Within r2SCAN+U, VBO$_4$ (space group I$\bar{4}$, no. 82) is found to have a formation enthalpy of -2.42 eV/atom.
As measured, MgO (Fm-3m) has a formation enthalpy of -601.6 kJ/mol. Within r2SCAN+rVV10, magnesium oxide is found to have a formation enthalpy of -3.05 eV/atom.
Within r2SCAN, MgZn$_2$Be$_2$Te$_5$ (space group I$\bar{4}$m2, no. 119) is found to have a formation enthalpy of -0.59 eV/atom.
VWAs$_4$ (space group C2/m, no. 12) was studied in r2SCAN, where its formation enthalpy equals -0.27 eV/atom.
Li$_8$PbHg$_4$Sn$_3$Te$_{16}$ (space group P$\bar{4}$m2, no. 115) was studied in r2SCAN+rVV10, where its formation enthalpy equals -0.53 eV/atom.
Sr$_6$CdZr(BO$_3$)$_6$ (space group R$\bar{3}$, no. 148) was studied in r2SCAN, where its formation enthalpy equals -2.99 eV/atom.
filled beta-Mn-type Mo$_3$Pt$_2$N was studied in r2SCAN, where its formation enthalpy equals -0.41 eV/atom.
Within r2SCAN, orthorhombic perovskite samarium scandate is found to have a formation enthalpy of -3.83 eV/atom.
NaInTe (space group Cmcm) was studied in r2SCAN, where its formation enthalpy equals -0.73 eV/atom.
Sr$_3$Ga$_3$Ge$_2$TaO$_{14}$ (space group P321, no. 150) was studied in HSE06, where its formation enthalpy equals -2.46 eV/atom.
Within r2SCANh, TlBa$_{24}$N$_8$F$_{23}$ (space group Cm, no. 8) is found to have a formation enthalpy of -2.75 eV/atom.
Within r2SCAN, Bi$_4$Ga$_2$O$_9$ (space group P2$_1$/c, no. 14) is found to have a formation enthalpy of -1.52 eV/atom.
Y$_7$H$_2$O$_7$F$_5$ (space group C2/m, no. 12) was studied in r2SCAN, where its formation enthalpy equals -3.72 eV/atom.
La8Bi7IO32 (space group P1) (no spin) was studied in r2SCAN, where its formation enthalpy equals -2.11 eV/atom.
Within r2SCAN+rVV10, ScAl$_3$C$_3$ (space group Pnma, no. 62) is found to have a formation enthalpy of -0.51 eV/atom.
CuHgBe$_2$GaTe$_5$ (space group C222$_1$, no. 20) was studied in r2SCAN+rVV10, where its formation enthalpy equals -0.32 eV/atom.
Within r2SCAN+U, KCu$_3$Ni$_3$Sc(P$_2$O$_7$)$_4$ (space group P1, no. 1) is found to have a formation enthalpy of -2.21 eV/atom.
Experiment gives WO3 (P21/c) a formation enthalpy of -841 kJ/mol (298 K). Within r2SCAN+U, tungsten trioxide (space group P4$_1$2$_1$2, no. 92) is found to have a formation enthalpy of -2.17 eV/atom.
LiMg$_6$Zn$_3$Be$_3$ScS$_{14}$ (space group Pm, no. 6) was studied in r2SCAN, where its formation enthalpy equals -1.43 eV/atom.
YbNb$_8$C$_6$As$_4$ (space group P2/m, no. 10) was studied in r2SCAN, where its formation enthalpy equals -0.63 eV/atom.
Within r2SCAN, Ti$_2$Ir$_2$Au$_2$Al (space group I4/mmm, no. 139) is found to have a formation enthalpy of -0.70 eV/atom.
Zr3Ni (space group Cmcm) was studied in r2SCAN, where its formation enthalpy equals -0.22 eV/atom.
Within r2SCAN+rVV10, BaIr4Al5 (space group P4/nmm) is found to have a formation enthalpy of -0.78 eV/atom.
Ni3Ru2Al6 (space group I4/mmm) was studied in r2SCAN, where its formation enthalpy equals -0.70 eV/atom.
Within r2SCAN+rVV10, half-Heusler ThPtSn is found to have a formation enthalpy of -1.16 eV/atom.
SnV$_2$O$_7$ (space group Pa$\bar{3}$, no. 205) was studied in r2SCAN, where its formation enthalpy equals -2.30 eV/atom.
Within r2SCAN, alpha-lanthanum metaborate is found to have a formation enthalpy of -2.98 eV/atom.
When CoS2 (Pa-3) is measured, the formation enthalpy is -153.2 kJ/mol (298 K). Within r2SCAN+rVV10, cobalt disulfide (space group Pnnm, no. 58) is found to have a formation enthalpy of -0.48 eV/atom.
Within r2SCAN, iridium diboride (space group Pmmn, no. 59) is found to have a formation enthalpy of -0.12 eV/atom.
SbTe2 (space group C2/m) was studied in r2SCAN+D4, where its formation enthalpy equals -0.05 eV/atom.
Mn$_2$FeNbO$_6$ (space group R3, no. 146) was studied in r2SCAN+U+rVV10, where its formation enthalpy equals -2.29 eV/atom.
Within r2SCAN+rVV10, Rb$_4$KAu$_2$Br$_3$ (space group P4/mmm, no. 123) is found to have a formation enthalpy of -1.28 eV/atom.